{"formula": "Mg2CdZnTe4", "sg": "P-4m2", "xc": "GGA-PBEsol", "remark": "without LO-TO splitting", "highest Γ-point phonon frequency [cm-1]": 287}
{"formula": "TiTaCu", "sg": "P4/nmm", "xc": "SevenNet-l3i5 (machine-learned potential)", "remark": "without LO-TO splitting", "highest Γ-point phonon frequency [cm-1]": 252}
{"formula": "Zr6NiGa2", "sg": "P-62m", "case": "at 4 GPa", "xc": "HSE", "remark": "without LO-TO splitting", "highest Γ-point phonon frequency [cm-1]": 234}
{"formula": "ordered GaP0.5As0.5", "sg": "P3m1", "xc": "PET-OMat-S (machine-learned potential)", "remark": "without LO-TO splitting", "highest Γ-point phonon frequency [cm-1]": 355}